| crystal | system | theory | remark | result |
|---|---|---|---|---|
| reaction Ru(chd)(CO)3* → Ru(cyclo[CH2CHCHCHCHCH])(CO)3* + H* on Al-terminated RuAl(100) precovered with 16.1 H per nm² | 1.61 nm² cell, chd: 1,3-cyclohexadiene | harmonic transition-state theory on optB88-vdW//rev-vdW-DF2 | the same calculation in rev-vdW-DF2 missed its lab check on clean surfaces' barriers; may be too fast, as any rise to the separated fragments isn't counted | log10(k_f/s⁻¹) at 200 °C 1.0; log10(k_f/s⁻¹) at 300 °C 3.1; log10(k_f/s⁻¹) at 400 °C 4.6 |
| hexagonal wurtzite Al0.67Sc0.33N(0001) slab between the Ti-terminated (111) surfaces of two TiN electrodes shorted together | 8 cation planes thick, ordered alloy with zigzag chains of the rarer cation, rock-salt TiN strained to fit the film, abrupt single-domain model, polarized from bottom to top, with one N vacancy in the outermost layer at the top interface, one per 55 Å², neutral cell | PBEsol with a finer k-mesh on r2SCAN+rVV10 geometries | not checked against measurements; the electrode is strained by up to 5.6% | defect formation energy of the vacancy (chemical potential from N2 at 0 K, no correction applied) 2.91 eV |
| one indium atom adsorbed on a 1T-phase HfS2 monolayer | - | rev-vdW-DF2 | the same calculation in r2SCAN+rVV10 missed its lab check on barriers | E_a for hopping along the fast-diffusion direction 0.093 eV |
| O interstitial in amorphous In-Ga-O (In:Ga = 1:1) | at the position where it settles into a peroxide moiety at charge 0, one O threefold coordinated by In at 2.26, 2.31 and 2.41 Å, the other twofold at 2.16 and 2.30 Å | HSE06 | a learned potential made the glass; not checked against measurements, and a related check on crystals missed; a single hole may be bound too weakly; one site in one model; a lower form of another sort isn't counted | trap depth E_c − E_t (0/−) 0.63 eV; trap depth E_c − E_t (−/2−) 1.56 eV; trap level E_t − E_v (0/−) 1.93 eV; trap level E_t − E_v (−/2−) 0.99 eV |